When the reaction Zr(hfac)2* + F* + Hhfac(g) → Zr(hfac)3* + HF(g) at a top Zr atom (originally bonded to 6 F; already out on the surface, 6.4 Å from its lattice site) on fluorinated m-ZrO$_{2}$($\bar{1}$11), F areal density 18.0 × 10¹⁴ cm⁻² (rebuilt surface structure, A$_{cell}$ = 1.33 nm²) is calculated with rev-vdW-DF2//r2SCAN+rVV10 (remark: not checked against measurements; crowded by its periodic images; the surface has many rebuilt forms, and lower ones may exist; the surface is metastable, as it has a lower form), the reaction energy of the ligand's uptake is 0.26 eV.